First-principles data

Within HSE06 on r²SCAN geometries, a Ga atom (neighbours O at 1.84, 2.00, 2.00 and 2.05 Å; H at 1.64 Å; nearest metal In at 3.29 Å; 1.64 Å from the defect) at an O vacancy holding one H (charge -1; as H on metal; the missing O was bonded to 1 In and 2 Ga; nearest metals In at 1.5 Å, Ga at 1.7 Å, Ga at 2.7 Å, Ga at 3.5 Å and In at 3.7 Å) in amorphous oxide of In and Ga in the atomic ratio 1:1 (remark: such values missed their lab check; a learned potential made the glass; metals trap two of the electrons, and in HSE06 such forms are almost never as stable as charge +1) is found to have a C_Q (e²qQ/h) of ⁷¹Ga of 13.6 MHz and an electric field gradient asymmetry parameter of 0.71. A Ga atom (bonded to 4 O; 3.38 Å from the defect) at an O vacancy holding two H (charge 0; as two H on metals; the missing O was bonded to 2 In and 2 Zn; nearest metals Zn at 2.1 Å, In at 2.2 Å, Zn at 2.6 Å, In at 3.2 Å and Ga at 3.4 Å) in a-InGaZnO₄ at a low density of 5.24 g/cm³ was studied in r²SCAN (remark: such values missed their lab check; a learned potential made the glass; includes a lasting rearrangement of the glass), where its C_Q (e²qQ/h) of ⁷¹Ga equals 15.5 MHz and its electric field gradient asymmetry parameter equals 0.40. Within HSE06 on r²SCAN geometries, a Ga atom (neighbours O at 1.89, 1.91, 2.04, 2.05 and 2.09 Å; nearest metal Ga at 3.02 Å; 3.66 Å from the defect) at interstitial H (charge +1; as a hydroxyl; nearest metals Ga at 2.4 Å, In at 2.5 Å, Ga at 2.6 Å, In at 2.7 Å and Ga at 2.8 Å) in amorphous oxide of In and Ga in the atomic ratio 1:2 (remark: such values missed their lab check; a learned potential made the glass) is found to have a C_Q (e²qQ/h) of ⁷¹Ga of 26.9 MHz and an electric field gradient asymmetry parameter of 0.25. A Ga atom (bonded to 4 O; 3.49 Å from the defect) at an O vacancy (charge 0; the missing O was bonded to 3 Ga; nearest metals Ga at 1.4 Å, Ga at 1.6 Å, Ga at 3.3 Å, Zn at 3.3 Å and Zn at 3.3 Å) in amorphous phase of In-Ga-Zn-O with 1:3:2 cation stoichiometry was studied in LAK on r²SCAN geometries (remark: such values missed their lab check; a learned potential made the glass), where its C_Q (e²qQ/h) of ⁷¹Ga equals -12.3 MHz. A Ga atom (bonded to 5 O at 1.82 to 2.10 Å) in amorphous phase of In-Ga-Zn-O with 1:2:1 cation stoichiometry (pristine structure from quench run 1) was studied in HSE06 on r²SCAN geometries (remark: such values missed their lab check; a learned potential made the glass), where its C_Q (e²qQ/h) of ⁷¹Ga equals -19.6 MHz. Within LAK on r²SCAN geometries, a Ga atom (bonded to 4 O; 2.01 Å from the defect) at an O vacancy (charge +2; the missing O was bonded to 3 Ga; nearest metals Ga at 2.0 Å, Ga at 2.2 Å, Ga at 2.4 Å, Zn at 3.1 Å and Ga at 3.1 Å) in amorphous Ga-Zn oxide (Ga:Zn = 2:1) (remark: such values missed their lab check; a learned potential made the glass; the sign means little, as η is near 1) is found to have a C_Q (e²qQ/h) of ⁷¹Ga of -12.6 MHz. A Ga atom (bonded to 5 O at 1.87 to 2.06 Å) in amorphous Ga₂O₃ (pristine structure from quench run 1) was studied in HSE06 on r²SCAN geometries (remark: such values missed their lab check; a learned potential made the glass), where its C_Q (e²qQ/h) of ⁷¹Ga equals -11.4 MHz. A Ga atom (bonded to 4 O and 1 H; to 5 O without the defect; 2.03 Å from the defect) at an O vacancy holding two H (charge +2; as one H on metal and a hydroxyl; the missing O was bonded to 1 In and 3 Ga; nearest metals Ga at 1.9 Å, Ga at 2.2 Å, Ga at 2.3 Å, In at 2.5 Å and Ga at 3.6 Å) in amorphous oxide of In and Ga in the atomic ratio 1:5 was studied in HSE06 on r²SCAN geometries (remark: such values missed their lab check; a learned potential made the glass), where its C_Q (e²qQ/h) of ⁷¹Ga equals 19.3 MHz. Within r²SCAN, a Ga atom (bonded to 4 O; 3.91 Å from the defect) at interstitial H (charge -1; as H on metal; nearest metals Zn at 1.7 Å, In at 1.9 Å, Ga at 2.9 Å, Zn at 3.4 Å and Zn at 3.5 Å) in amorphous In-Ga-Zn oxide (In:Ga:Zn = 1:1:2) (remark: such values missed their lab check; a learned potential made the glass; usually not the lowest form at this charge) is found to have a C_Q (e²qQ/h) of ⁷¹Ga of 24.9 MHz and an electric field gradient asymmetry parameter of 0.65. Within HSE06 on r²SCAN geometries, a Ga atom (bonded to 4 O; 2.82 Å from the defect) at interstitial H (charge -1; as a hydroxyl; nearest metals Zn at 2.5 Å, Zn at 2.6 Å, Zn at 2.7 Å, Ga at 2.8 Å and Ga at 2.8 Å) in amorphous phase of In-Ga-Zn-O with 1:3:6 cation stoichiometry (remark: such values missed their lab check; a learned potential made the glass; metals trap two of the electrons, and in HSE06 such forms are almost never as stable as charge +1) is found to have a C_Q (e²qQ/h) of ⁷¹Ga of 16.1 MHz. Within r²SCAN with semicore states, a Ga atom (bonded to 4 O at 1.80 to 1.93 Å) (the lower in coupling of 2 such) in amorphous phase of In-Ga-Zn-O with 2:1:1 cation stoichiometry (pristine structure from quench run 6) (remark: such values missed their lab check; a learned potential made the glass) is found to have a C_Q (e²qQ/h) of ⁷¹Ga of 26.2 MHz. A Ga atom (bonded to 4 O; 2.46 Å from the defect) at interstitial H (charge +1; as a hydroxyl; nearest metals Ga at 2.5 Å, Ga at 2.5 Å, Zn at 2.6 Å, Zn at 2.9 Å and Ga at 3.1 Å) in amorphous oxide of Ga and Zn in the atomic ratio 5:1 was studied in LAK on r²SCAN geometries (remark: such values missed their lab check; a learned potential made the glass), where its C_Q (e²qQ/h) of ⁷¹Ga equals -25.4 MHz. A Ga atom (bonded to 4 O; 3.80 Å from the defect) at an O vacancy (charge +2; the missing O was bonded to 4 Zn; nearest metals Zn at 2.4 Å, Zn at 2.5 Å, Zn at 2.5 Å, Zn at 2.7 Å and Zn at 3.6 Å) in amorphous oxide of Ga and Zn in the atomic ratio 1:5 was studied in HSE06 on r²SCAN geometries (remark: such values missed their lab check; a learned potential made the glass), where its C_Q (e²qQ/h) of ⁷¹Ga equals 31.1 MHz. Within HSE06 on r²SCAN geometries, a Ga atom (neighbours O at 1.82, 1.86 and 1.94 Å; H at 1.56 Å; nearest metal Ga at 3.02 Å; 1.56 Å from the defect) at an O vacancy holding one H (charge +1; as H on metal; the missing O was bonded to 3 Ga; nearest metals Ga at 1.8 Å, Ga at 2.3 Å, Ga at 2.8 Å, Ga at 3.0 Å and Ga at 3.1 Å) in amorphous phase of In-Ga-Zn-O with 1:4:1 cation stoichiometry (remark: such values missed their lab check; a learned potential made the glass; the sign means little, as η is near 1) is found to have a C_Q (e²qQ/h) of ⁷¹Ga of -26.2 MHz and an electric field gradient asymmetry parameter of 0.93. A Ga atom (bonded to 5 O; 3.37 Å from the defect) at an O vacancy holding one H (charge -1; as H on metal; the missing O was bonded to 2 In and 1 Ga; nearest metals Ga at 1.8 Å, In at 2.2 Å, In at 2.2 Å, Ga at 3.4 Å and In at 3.5 Å) in amorphous In-Ga-Zn oxide (In:Ga:Zn = 2:3:1) was studied in r²SCAN (remark: such values missed their lab check; a learned potential made the glass; it may ionize in a larger cell; metals trap two of the electrons, and in HSE06 such forms are almost never as stable as charge +1; includes a lasting rearrangement of the glass), where its C_Q (e²qQ/h) of ⁷¹Ga equals 9.2 MHz and its electric field gradient asymmetry parameter equals 0.83. A Ga atom (bonded to 4 O at 1.83 to 1.92 Å) in amorphous phase of In-Ga-Zn-O with 4:1:1 cation stoichiometry (pristine structure from quench run 4) was studied in LAK on r²SCAN geometries (remark: such values missed their lab check; a learned potential made the glass), where its C_Q (e²qQ/h) of ⁷¹Ga equals 27.4 MHz. Within LAK on r²SCAN geometries, a Ga atom (bonded to 4 O; 2.38 Å from the defect) at interstitial H (charge +1; as a hydroxyl; nearest metals Ga at 2.4 Å, In at 2.5 Å, Ga at 2.5 Å, Zn at 2.6 Å and Ga at 2.9 Å) in amorphous phase of In-Ga-Zn-O with 2:2:1 cation stoichiometry (remark: such values missed their lab check; a learned potential made the glass) is found to have a C_Q (e²qQ/h) of ⁷¹Ga of -11.1 MHz.